First-principles data

Task: estimate the r²SCAN+rVV10 result for a free-standing (-111) film of 6 cation layers cut from monoclinic (P21/c) ZrO2 (bare, doped with 1 Si for Zr per 44 Å² cell, dopants in the second cation layer) (remark: this method missed its lab check).
Answer: energy change on moving Si from the middle of the film to this site (negative if favorable) -0.058 eV per Si

Q: What does r²SCAN+rVV10 give for a vacuum-separated HfO2 (101) slab containing 6 cation planes and constructed from the tetragonal structure (space group P42/nmc) (indexed on a 3.6 × 3.6 × 5.2 Å cell, 1×2 cell, bare, doped with 1 Si for Hf per 89 Å² cell, dopants in the outermost cation layer) (remark: this method missed its lab check; the doped film is only metastable)?
A: The energy change on moving Si from the middle of the film to this site (negative if favorable) is -0.263 eV per Si.